| crystal | space group | system | method | net magnetic moment of the simulation cell (spin only) [μB] | maximum site-projected spin moment [μB] |
|---|---|---|---|---|---|
| OsClBr3 | Cc | neutral Cl-on-Br antisite (site 2 of 3), 30-atom cell | r²SCAN+rVV10 | 12 | 1.188 |